ωB97M-V//ωB97X-D3(BJ) gives gaseous VS2 (name: vanadium disulfide) (remark: not checked against measurements; unsure, as CCSD(T) disagrees; spin-contaminated) an adiabatic ionization energy (AIE) including structural rearrangement of the cation of 7.26 eV. ωB97M-V//ωB97X-D3(BJ) gives gaseous CH3CH (remark: not checked against measurements; a ground state's spin is unsure) an adiabatic ionization energy (AIE) including structural rearrangement of the cation of 7.18 eV. ωB97M-V//ωB97X-D3(BJ) predicts that gaseous TaF4(OMe2) (name: (dimethyl ether)tetrafluorotantalum) (remark: not checked against measurements) has an adiabatic IE of 6.29 eV. r²SCAN-D4//ωB97X-D3(BJ) gives gaseous BFI2 (name: fluorodiiodoborane) (remark: not checked against measurements) an adiabatic ionization energy (AIE) including structural rearrangement of the cation of 9.37 eV, an EA_adiab of 1.07 eV and a vertical photodetachment energy of the anion of 2.17 eV. B2GP-PLYP-D3(BJ)//ωB97X-D3(BJ) gives gaseous AlEt2 (name: diethylaluminium) an adiabatic IE of 5.99 eV. ωB97M-V//ωB97X-D3(BJ) predicts that gaseous ScH(NH2) (name: amidohydridoscandium) (remark: not checked against measurements; a ground state's spin is unsure) has an adiabatic ionization energy (AIE) including structural rearrangement of the cation of 6.31 eV. B2GP-PLYP-D3(BJ)//ωB97X-D3(BJ) gives gaseous RhO(OH)2 (name: dihydroxooxorhodium) (remark: not checked against measurements; a ground state's spin is unsure) an adiabatic IE of 10.36 eV, an EA_adiab of 2.10 eV and a vertical photodetachment energy of the anion of 2.47 eV. CCSD(T)//ωB97X-D3(BJ) predicts that gaseous AsN (name: arsenic mononitride) has an adiabatic IE of 11.45 eV. r²SCAN-D4//ωB97X-D3(BJ) gives gaseous AlHCl2 (name: dichlorohydridoaluminium) an adiabatic IE of 10.87 eV. PBE0-D3(BJ)//ωB97X-D3(BJ) gives gaseous SiI (name: iodosilylidyne radical) an adiabatic IE of 7.33 eV. B2GP-PLYP-D3(BJ)//ωB97X-D3(BJ) predicts that gaseous ZrS2 (name: zirconium disulfide) (remark: not checked against measurements) has an adiabatic IE of 8.08 eV, a VEA of 1.97 eV, an EA_adiab of 2.09 eV and a vertical photodetachment energy of the anion of 2.14 eV. CCSD(T)//ωB97X-D3(BJ) predicts that gaseous CH3OO (name: methylperoxyl radical) (remark: the ion is at best metastable) has an adiabatic IE of 10.20 eV. r²SCAN-D4//ωB97X-D3(BJ) predicts that gaseous Ru(CO)(NH3) (name: ammine(carbonyl)ruthenium) (remark: not checked against measurements; a ground state's spin is unsure) has an adiabatic IE of 6.78 eV. ωB97M-V//ωB97X-D3(BJ) gives gaseous GeH2(NCO) (name: dihydrido(isocyanato)germanium) (remark: not checked against measurements) an adiabatic IE of 7.76 eV. r²SCAN-D4//ωB97X-D3(BJ) gives gaseous SrBr2 (name: strontium dibromide) (remark: not checked against measurements) an adiabatic IE of 8.55 eV, a VEA of 1.01 eV, an EA_adiab of 1.20 eV and a vertical photodetachment energy of the anion of 1.29 eV. CCSD(T)//ωB97X-D3(BJ) predicts that gaseous IrCl (name: iridium monochloride) (remark: not checked against measurements) has an adiabatic IE of 9.03 eV. ωB97M-V//ωB97X-D3(BJ) predicts that gaseous C10H15 (SMILES C[C](C)C1=CC=C(C)CC1) (remark: not checked against measurements) has an adiabatic IE of 6.07 eV. PBE0-D3(BJ)//ωB97X-D3(BJ) predicts that gaseous Ga(NMe2)3 (name: tris(dimethylamido)gallium) (remark: not checked against measurements) has an adiabatic IE of 7.15 eV, an EA_adiab of 0.16 eV and a vertical photodetachment energy of the anion of 0.98 eV. CCSD(T)//ωB97X-D3(BJ) gives gaseous CrBr3 (name: chromium tribromide) (remark: not checked against measurements; a large triples correction; a ground state's spin is unsure) an adiabatic IE of 9.60 eV. CCSD(T)//ωB97X-D3(BJ) gives gaseous MoF4Cl (name: chlorotetrafluoromolybdenum) (remark: not checked against measurements) an adiabatic IE of 9.77 eV, a VEA of 2.72 eV, an EA_adiab of 3.66 eV and a vertical photodetachment energy of the anion of 4.17 eV. ωB97M-V//ωB97X-D3(BJ) predicts that gaseous Se(NCO) (name: (isocyanato)selenium) (remark: not checked against measurements) has an adiabatic IE of 9.05 eV. r²SCAN-D4//ωB97X-D3(BJ) predicts that gaseous PtBr2 (name: platinum dibromide) (remark: not checked against measurements; a ground state's spin is unsure) has an adiabatic IE of 10.03 eV. r²SCAN-D4//ωB97X-D3(BJ) predicts that gaseous CHFI (name: fluoroiodomethyl radical) has an adiabatic IE of 8.18 eV. B2GP-PLYP-D3(BJ)//ωB97X-D3(BJ) predicts that gaseous CH2BrI (name: bromoiodomethane) (remark: not checked against measurements) has an adiabatic ionization energy (AIE) including structural rearrangement of the cation of 9.43 eV, an electron affinity (adiabatic, anion in loosely held pieces) of 1.10 eV and a VDE (fragmented anion, loosely held together) of 3.17 eV. ωB97M-V//ωB97X-D3(BJ) predicts that gaseous Co(NO)(PF3) (name: nitrosyl(trifluorophosphine)cobalt) (remark: not checked against measurements; spin-contaminated) has an adiabatic IE of 7.16 eV. ωB97M-V//ωB97X-D3(BJ) predicts that gaseous SiH2(NC4H8) (name: dihydrido(pyrrolidino)silicon) (remark: not checked against measurements) has an adiabatic IE of 6.07 eV. r²SCAN-D4//ωB97X-D3(BJ) predicts that gaseous tBuNH2 (name: tert-butylamine) has an adiabatic IE of 8.26 eV. PBE0-D3(BJ)//ωB97X-D3(BJ) predicts that gaseous NBr3 (name: nitrogen tribromide) (remark: not checked against measurements) has an adiabatic IE of 8.89 eV, a VEA of 1.80 eV, an EA_adiab of 2.60 eV and a vertical photodetachment energy of the anion of 3.39 eV. PBE0-D3(BJ)//ωB97X-D3(BJ) predicts that gaseous HOCO (name: hydroxyformyl radical) has an adiabatic IE of 8.09 eV. ωB97M-V//ωB97X-D3(BJ) gives gaseous SnH(thf) (name: hydrido(tetrahydrofuran)tin) (remark: not checked against measurements) an adiabatic IE of 5.71 eV. ωB97M-V//ωB97X-D3(BJ) predicts that gaseous Ir(OH2) (name: aquairidium) (remark: not checked against measurements; a ground state's spin is unsure) has an adiabatic IE of 7.08 eV. r²SCAN-D4//ωB97X-D3(BJ) predicts that gaseous Cr(acac)3 (name: tris(acetylacetonato)chromium) (remark: not checked against measurements; a ground state's spin is unsure) has an adiabatic IE of 7.10 eV, an EA_adiab of -0.01 eV and a vertical photodetachment energy of the anion of 1.58 eV.